Simulation summary

| compound | space group | system | functional | result |
|---|---|---|---|---|
| Ga₃AsSb₂ | I-4m2 | -2.4% uniaxial deformation along [001] | MACE-MPA-0+D3(BJ) (machine-learned potential) | lowest zone-center optical phonon frequency (negative if imaginary) 53.65 cm⁻¹ |
| PtPd₃Ge₂Si₂ | Pm | - | MACE-MPA-0 (machine-learned potential) | lowest zone-center optical phonon frequency (negative if imaginary) 61.05 cm⁻¹ |
| Zn₂MgO₃ | P3m1 | - | DFT-LDA | lowest zone-center optical phonon frequency (negative if imaginary) 84.64 cm⁻¹; average electronic part of the relative permittivity 4.151 |
| GaInSe₂ | R3m | under biaxial strain of -0.8% in the (0001) plane | DFT-LDA | lowest zone-center optical phonon frequency (negative if imaginary) 47.40 cm⁻¹ |
| Sn₂MgCdCu₄S₈ | P-42m | - | PET-OMat-S (machine-learned potential) | lowest zone-center optical phonon frequency (negative if imaginary) 50.33 cm⁻¹ |
| SnGe₃ | P-3m1 | - | DFT (PBEsol) | lowest zone-center optical phonon frequency (negative if imaginary) 35.96 cm⁻¹ |
| NiPt₂RuSi₄ | Pm | - | MACE-MPA-0 (machine-learned potential) | lowest zone-center optical phonon frequency (negative if imaginary) 79.67 cm⁻¹ |
| Fe₃PdPt₃ | R3 | - | EAM (force field) | lowest zone-center optical phonon frequency (negative if imaginary) 88.82 cm⁻¹ |
| lonsdaleite Ge | - | under biaxial strain of +2.4% in the (10-10) plane | r2SCAN meta-GGA | lowest zone-center optical phonon frequency (negative if imaginary) 61.50 cm⁻¹ |
| zincblende SiGe | F-43m | [110]–[001] shear strain: +3.38% | GFN1-xTB (tight binding) | lowest zone-center optical phonon frequency (negative if imaginary) 323.7 cm⁻¹ |
| CsCl-type AlRu | - | under biaxial strain of -1.2% in the (001) plane | MACE-MPA-0 (machine-learned potential) | lowest zone-center optical phonon frequency (negative if imaginary) 297.2 cm⁻¹ |
| Zn₂SeTe | P3m1 | [1-100]–[0001] shear strain: +1.5% | MACE-MPA-0 (machine-learned potential) | lowest zone-center optical phonon frequency (negative if imaginary) 45.80 cm⁻¹ |
| Hf₂Si₂SeS | P4mm | +1.5% uniaxial deformation along [001] | DFT (PBE) | lowest zone-center optical phonon frequency (negative if imaginary) 92.55 cm⁻¹ |
| Zr₃CN | R3c | - | PET-OMAD-S (machine-learned potential) | lowest zone-center optical phonon frequency (negative if imaginary) 135.9 cm⁻¹ |
| Hf₃Si₃N₈ | R-3m | - | PET-MAD-S 1.6+D3(BJ) (machine-learned potential) | lowest zone-center optical phonon frequency (negative if imaginary) 122.8 cm⁻¹ |
| NbLiNCl | P-6m2 | - | MACE-MPA-0 (machine-learned potential) | lowest zone-center optical phonon frequency (negative if imaginary) -33.99 cm⁻¹ |
| GaAlS3 | Cm | - | MACE-MPA-0 (machine-learned potential) | lowest zone-center optical phonon frequency (negative if imaginary) 44.82 cm⁻¹ |
| In₄Pt | Im-3m | - | SevenNet-0 (machine-learned potential) | lowest zone-center optical phonon frequency (negative if imaginary) -29.45 cm⁻¹ |
| Zr₂HfO₆ | C2 | - | PET-OMat-S (machine-learned potential) | lowest zone-center optical phonon frequency (negative if imaginary) 30.25 cm⁻¹ |
| TiNbBa₂O₆ | P4/mmm | [100]–[001] shear strain: +6.75% | r2SCAN meta-GGA | lowest zone-center optical phonon frequency (negative if imaginary) 91.88 cm⁻¹ |
| HfZr2SiO8 | P2/m | - | SevenNet-l3i5 (machine-learned potential) | lowest zone-center optical phonon frequency (negative if imaginary) -225.4 cm⁻¹ |
| ZrSe₂ | P-3m1 | - | optB88-vdW | lowest zone-center optical phonon frequency (negative if imaginary) 96.97 cm⁻¹ |
| CdAl3 | P-6m2 | - | r2SCAN meta-GGA | lowest zone-center optical phonon frequency (negative if imaginary) 59.88 cm⁻¹ |
| GaInPAs | R3m | under biaxial strain of -0.5% in the (0001) plane | GFN1-xTB (tight binding) | lowest zone-center optical phonon frequency (negative if imaginary) 33.76 cm⁻¹ |